Crystal	Symmetry	Functional	Remark	Magnetic moment [μB per atom]
B2 Sn1 Te1 Zr4	P$\bar{6}$m2, No. 187	r2SCAN	-	0.00
Br4 Ga1 Hg3	P$\bar{1}$, No. 2	r2SCAN+rVV10	-	0.00
KBaBi	F-43m	vdW-DF-cx	-	0.00
Cu2 Ga1 I1 Se2	P$\bar{4}$m2, No. 115	r2SCAN+rVV10	-	0.00
B8 Ce1 Mg1 Ru2	Amm2, No. 38	r2SCAN	-	0.00
N1 Sb1 U1	P4/nmm, No. 129	r2SCAN	the magnetic order is undecided	0.00
La6 Si3 Te14	P3, No. 143	r2SCAN+rVV10	-	0.00
Cr1 Cs2 I6 Na1	P$\bar{3}$m1, No. 164	r2SCAN	-	0.00
Li2O	P63mc	PBE	-	0.00
I1 N1 Zr1	Cmcm, No. 63	r2SCAN+D3	-	0.00
Ac3 Ge4 Pt4	Pmmm, No. 47	r2SCAN	-	0.00
Cu1 F9 Li7	C2, No. 5	r2SCAN	the magnetic order is undecided	0.06
Cl9 La2 Lu1	Cmcm, No. 63	HSE06	-	0.00
TmMgCu4	F-43m	r2SCAN	4f moments left out	0.00
Li4 Mn1 O3	R$\bar{3}$m, No. 166	r2SCAN	-	0.00
Br10 Cs4 I2 Sn3	C2/m, No. 12	r2SCAN+rVV10	-	0.00
LiZnIn2P3	I-4m2	r2SCAN	-	0.00
FeRu3	P63/mmc	r2SCAN	-	0.25
H1 S2 Ta1	P3m1, No. 156	PBE	-	0.00
Na2NiFe2O5	R3m	r2SCAN+U	the magnetic order is undecided	0.20
Ca1 Ga1 N3 Si1	Cc, No. 9	HSE06	-	0.00
Ga1 Nb4 Ti5	R$\bar{3}$m, No. 166	PBE	-	0.00
Ca1 Li2 N2	I4/mmm, No. 139	r2SCAN	-	0.00
Cr1 Na1 O2	P6$_{3}$mc, No. 186	PBE	-	0.00
Br2 F4 K2 Te1	I4/mmm, No. 139	r2SCAN	-	0.00
B2 YMg	-	PBE	-	0.00
Fe1 Li3 O5 Si1	P1, No. 1	PBE+U	-	0.00
SrSnN2	R-3m	PBE	-	0.00
β-NaS	-	HSE06	-	0.00
RbSCN	R3m	r2SCAN	-	0.00
Cs2RbTaS4	P21/c	HSE06	-	0.00
Au1 K1 S2	Pmmm, No. 47	PBEsol	-	0.00